pristine copper (100) substrate, O atom (bonded to H and C, and to Cu of the surface) of intact adsorbed EtOH, surface coverage 0.99 nm⁻² / PBEsol ΔSCF on r2SCAN+rVV10 geometries / O 1s BE (vs. EF, one-point calibration to experiment): 532.95 eV